Calculated properties

## copper (Fm-3m), substitutional Mo-Ti pair (both on Cu sites), 108-site supercell
DFT-r2SCAN results
Mo-Ti distance (in the most stable configuration found): 2.49 Å